Calculated properties

Zr-doped Σ13 (31-40)[0001] symmetric tilt grain boundary in hcp Ru, one segregated atom for every 0.83 nm² of boundary; r2SCAN (remark: this method missed its lab check); segregation energy from a substitutional site in bulk Ru (negative if bound) (most stable site): -1.81 eV
Mo at the coincidence boundary between Ru (0001) and WC-prototype TaN (0001) terminated by N, solute occupying the most open Ru site, one per 1.01 nm², surface cells matched 16:13, rotated by 13.9°, TaN strained 2.2% and 2.2%; r2SCAN (remark: not checked against measurements; an idealized interface, with no sites tried inside the TaN); segregation energy from a substitutional site in bulk Ru (negative if bound): -0.26 eV
Re segregant at the Ti-terminated Ru(0001)/TiN(111) coincidence interface, interfacial solute density of one atom per 1.01 nm², 16:13 surface cells in coincidence at 13.9°, TiN side strained by 0.3% and 0.3%; r2SCAN (remark: not checked against measurements; an idealized interface, with no sites tried inside the TiN); segregation energy from a substitutional site in bulk Ru (negative if bound) (most stable site): -0.06 eV
P at the coincidence boundary between Ru (0001) and hexagonal wurtzite AlN (000-1) terminated by N, most compressed Ru site substituted (one solute per 0.76 nm²), 4:3 commensurate cells, misorientation 30°, AlN strains 0.5% and 0.5%; r2SCAN (remark: not checked against measurements; an idealized interface, with no sites tried inside the AlN); segregation energy from a substitutional site in bulk Ru (negative if bound): 0.07 eV
platinum at the coincidence interface joining Ru(0001) to bcc Ta(110), one solute atom per 0.76 nm², with Ta strained 0.2% and -1.8% to fit a 6:5 surface-cell match at 19.5° rotation; RPBE (remark: not checked against measurements; an idealized interface, with no sites tried inside the Ta); segregation energy from a substitutional site in bulk Ru (negative if bound) (most stable site): -0.46 eV
Ru(0001)/β-Si3N4(0001) CSL heterointerface containing V, interfacial solute density of one atom per 1.58 nm², 25:3 surface cells in coincidence at 30°, Si3N4 side strained by 2.6% and 2.6%; r2SCAN (remark: not checked against measurements; an idealized interface, with no sites tried inside the Si3N4); segregation energy from a substitutional site in bulk Ru (negative if bound) (most stable site): -0.62 eV
Zr at the coincidence boundary between Ru (0001) and 3C-SiC (111) terminated by Si, solute occupying the most open Ru site, one per 0.76 nm², surface cells matched 4:3, rotated by 30°, SiC strained 1.4% and 1.4%; r2SCAN (remark: not checked against measurements; an idealized interface, with no sites tried inside the SiC); segregation energy from a substitutional site in bulk Ru (negative if bound): -1.62 eV